First-principles data

formula, system, theory, remark, adsorption energy (negative if bound) [eV], change in adsorption energy from the clean surface (positive if weaker) [eV]
Ru(tmm)(CO)3 adsorbed on Ru(0001) precovered with 3.8 NH per nm², "1.59 nm² cell, tmm: trimethylenemethane", RPBE//rev-vdW-DF2, the same calculation in rev-vdW-DF2 missed its lab check on clean surfaces; an adsorbed state may be short-lived, -0.35, 0.72